Task: estimate the PET-OMat-S (machine-learned potential) result for ordered Hf₀.₂₅Ti₀.₂₅Zr₀.₅O₂ [P-42m] (remark: doubtful: the cell and its end members may not have kept one structure).
Answer: ΔH_mix relative to HfZrO₄ (Pban) and TiZrO₄ (Pban) -10.25 meV/atom